Simulation summary

With HSE06 with spin-orbit coupling, we obtain for SeSn (space group R3̄m, #166) an energy gap Eg from HSE06 with spin-orbit interaction of 0.05 eV, an E_inv (HSE06, negative for inverted bands) of -0.05 eV and a topological gap (HSE06) of 0.05 eV.